First-principles data

Formula & Space group & Theory & dE_g/dP [meV/GPa] & Calculated volumetric deformation potential of the energy gap [eV] & Calculated logarithmic volume derivative of the minimum direct bandgap [eV] & Bulk modulus [GPa] \\
\hline
BaBi$_2$O$_4$ & R$\bar{3}$m & r²SCAN+rVV10 & -51.4 & 2.60 & 3.30 & 50.5 \\